We ran r2SCAN on monoclinic Cu2Mg3ZnO6 in C2/m and found that its magnetization M is 0.00 μB/atom.
When tetragonal SrTiC in P4/nmm is calculated with r2SCAN, the volumetric mass density is 3.11 g/cm^3, the decomposition energy (negative if stable) is 146 meV/atom, the cohesive energy Ec is 5.21 eV atom⁻¹ and the Fermi-level density of states is 0.43 per eV per atom.
When orthorhombic Ag2MgHfO4 in Pbcn is calculated with r2SCAN, the formation energy from the elements is -2.23 eV atom⁻¹.
When TiNbFe4Sn2 in P4/mmm is calculated with PBEsol, the formation energy from the elements is -0.22 eV atom⁻¹.
We ran r2SCAN+rVV10 on triclinic HfSnWSe6 in P1 and found that its volumetric mass density is 6.98 g/cm^3, its decomposition energy (negative if stable) is 38 meV/atom, its cohesive energy Ec is 4.69 eV atom⁻¹ and its Fermi-level density of states is 0.03 per eV per atom.
When trigonal Ca2CuZnSn2 in P3m1 is calculated with r2SCAN, the bulk modulus is 51 GPa.
We ran r2SCAN+U on CoPtGa2O6 in R-3m and found that its calculated band gap Eg is 1.60 eV.
We ran r2SCAN on AlMo3O6 in R-3 and found that its volume per atom is 10.1 A^3/atom.
We ran r2SCAN on Zn2PN3 in Cc and found that its magnetization M is 0.00 μB/atom.
We ran r2SCAN on ZrMnOs in Imma and found that its bulk modulus is 181 GPa.
We ran optB86b-vdW on trigonal Bi2SnSb2Se4 in P-3m1 and found that its calculated band gap Eg is 0.00 eV.
We ran PBEsol on orthorhombic Ti3CrGe8 in C222 and found that its rigidity modulus is 91 GPa and its tensile modulus is 217 GPa.
When monoclinic KCaGd2Y3O5Cl6 in Cm is calculated with HSE06, the maximum atomic magnetic moment μ_max is 6.90 μB, the saturation magnetic polarisation Js is 0.00 T and the lowest energy among non-FM spin configurations, referenced to FM is -25 meV per magnetic atom.
We ran r2SCAN on the (111) facet of cubic Mg4CoNi in F-43m and found that its γ_surf is 1.05 J m-2.
We ran r2SCAN+rVV10 on triclinic Rb10MnGa3Al6O20(OH)4 in P1 and found that its formation energy from the elements is -2.26 eV atom⁻¹.
We ran r2SCAN+rVV10 on triclinic BiMoO4 in P-1 and found that its formation energy from the elements is -1.79 eV atom⁻¹.
When rhombohedral Tl2BaTe2O8 in R-3m is calculated with r2SCAN, the rigidity modulus is 7 GPa and the tensile modulus is 21 GPa.
When triclinic NiAl3O4(OH)4 in P-1 is calculated with r2SCAN, the maximum atomic magnetic moment μ_max is 0.89 μB, the saturation magnetic polarisation Js is 0.09 T and the lowest energy among non-FM spin configurations, referenced to FM is 1 meV per magnetic atom.
We ran r2SCAN+rVV10 on monoclinic Cr5S8 in C2/m (remark: the magnetic order is undecided) and found that its maximum atomic magnetic moment μ_max is 2.59 μB, its saturation magnetic polarisation Js is 0.42 T, its magnitude of the spin polarization at the Fermi level is 97 % and its lowest energy among non-FM spin configurations, referenced to FM is -7 meV per magnetic atom.
When monoclinic Al3CO2 in P21/c is calculated with r2SCAN, the formation energy from the elements is -1.88 eV atom⁻¹.
When tetragonal ordered In0.2Al0.8As in I-4m2 is calculated with r2SCAN+rVV10, the calculated band gap Eg is 1.66 eV.
We ran HSE06+D3 on trigonal Bi2Cu2Se5 in P-3m1 and found that its volume per atom is 24.1 A^3/atom.
We ran r2SCAN+rVV10 on rhombohedral BiScTe3 in R3m and found that its volume per atom is 32.8 A^3/atom.
When tetragonal V2Fe4ZnSi in P4/mmm is calculated with r2SCAN, the rigidity modulus is 102 GPa and the tensile modulus is 253 GPa.